First-principles data

CoNi4B2Si (I4/mcm) by GGA-PBE → maximum atom-resolved spin moment 0.000 μ_B
Fe3Sb4O6F6 (I-43m) by r²SCAN → maximum atom-resolved spin moment 3.720 μ_B
Gd2LaNi9 (R-3m) by PBE+U → maximum atom-resolved spin moment 6.950 μ_B
MnP-type FeP (Pnma), +3% biaxial strain in the (010) plane by GGA-PBE → maximum atom-resolved spin moment 0.654 μ_B; vs measured: unstrained FeP (MnP type, Pnma): ordered moment = 0.41 μB (for Fe, double helix)
Mn3FeCr8O16 (Cm, no. 8) by r²SCAN → maximum atom-resolved spin moment 4.450 μ_B
Mn2SSe (P4mm, no. 99), under biaxial strain of +1.5% in the (001) plane by rVV10 → maximum atom-resolved spin moment 3.440 μ_B, energy relative to the unstrained structure 1.949 meV per atom, half-trace of the in-plane stress tensor (compression negative) 0.979 GPa
Gd3OSF5 (Pm, no. 6) by PBE+U → maximum atom-resolved spin moment 6.840 μ_B
Ba2NaRuO6 (Fm-3m) by HSE06 → maximum atom-resolved spin moment 0.632 μ_B
Ti3VO8 (Immm), +0.5% uniaxial strain along [010] by GGA-PBE → maximum atom-resolved spin moment 0.876 μ_B, energy relative to the unstrained structure 0.244 meV per atom, tension-positive uniaxial stress 1.859 GPa
corundum-type V2O3 (R-3c), -1.5% uniaxial strain along [0001] by GGA-PBE → maximum atom-resolved spin moment 1.060 μ_B, energy relative to the unstrained structure 1.817 meV per atom, tension-positive uniaxial stress -3.688 GPa; vs measured: unstrained V2O3 (R-3c): ordered moment = 1.2 μB (for V)
Y2NiRuO6 (P21/c) by PBE+U → maximum atom-resolved spin moment 1.740 μ_B
ScBi2FeO6 (R3, no. 146), under +6.75% shear between [11-20] and [0001] by r2SCAN+rVV10 (remark: not the ground state) → maximum atom-resolved spin moment 3.840 μ_B
BaNiFeF7 (C2, no. 5) by PBE+U → maximum atom-resolved spin moment 4.410 μ_B
Mn3Co6Zn2Sb (P-3m1, no. 164) by GGA-PBE → maximum atom-resolved spin moment 2.742 μ_B
NaLiV4O8 (P-1, no. 2) by PBE+U → maximum atom-resolved spin moment 1.880 μ_B
CsCoNO4 (Pna21, no. 33) by PBE+U → maximum atom-resolved spin moment 2.660 μ_B